When the gas-phase dissociative ionization e⁻ + Nb(NtBu)(OH)2 → Nb(NtBu)(OH) + OH⁺ + 2 e⁻ is calculated with ωB97M-V//ωB97X-D3(BJ) (remark: not checked against measurements; a ground state's spin is unsure), the thermodynamic threshold (T = 0 K) is 18.36 eV.
When NO adsorbed on the Al/Co-terminated CoAl(110) surface is calculated with r²SCAN+rVV10//rev-vdW-DF2 (remark: the same calculation in rev-vdW-DF2 missed its lab check; the slab's lower magnetic state isn't used), the energy of adsorption (negative = exothermic) is -2.72 eV and the ΔE$_{form}$ with NH$_3$, H$_2$O and H$_2$ gases as the energy reference is 1.74 eV.
When a nearest-neighbor O$_\text{i}$–O$_\text{N}$ pair in β-trisilicon tetranitride [P6$_3$/m] (charge -1, on the N site with 3 Si at 1.73 Å, atom: O with 2 Si at 1.61 to 1.93 Å, part of the defect) is calculated with PBEsol ΔSCF on r²SCAN geometries (remark: such values missed their lab check), the O 1s core-level binding energy shift relative to substitutional O on the N site in charge state +1 is -4.63 eV.
When the formation of Mo(CH$_3$O)(OH)Cl$_3$ from MoOCl$_3$ and CH$_3$OH via gas-phase addition is calculated with PW6B95-D3(BJ)//ωB97X-D3(BJ) (remark: not checked against measurements), the ΔH of reaction at 298 K is -32.0 kJ/mol.